MEAM (force field) run on MnCoNi₄ in Pmm2, #25 finished: bulk modulus K = 186 GPa
PBEsol run on In₂AuAg in Fm3̄m, #225 (remark: doubtful: the cell is unstable against strain in DFT) finished: second-order elastic constant C11 = 66.32 GPa, second-order elastic constant C12 = 85.08 GPa, second-order elastic constant C44 = -8.02 GPa